Simulation summary

| Compound | System | Functional | Greatest force pulling the H back [eV/Å] | Rise of the H at the greatest force [Å] | Angle of its flight from the normal (as the H comes clear) [degrees] | Kinetic energy of its lateral motion (as the H comes clear) [eV] | Kinetic energy of the slab (as the H comes clear) [eV] | Largest displacement in the slab (as the H comes clear) [Å] |
|---|---|---|---|---|---|---|---|---|
| H-terminated Si(100)-(2×1) (one H per dimer atom) after addition of 5.1 HCl per nm² | recoil ejection of H from the surface, PKA: H with 1 H–Si bond to the surface, depth from topmost atom: 1.55 Å, E_PKA = 4.123 eV, direction: outward normal, cell: 1.18 nm², temperature: 0 K, one trajectory | r2SCAN molecular dynamics | 2.81 | 0.89 | 69 | 0.16 | 0.08 | 0.47 |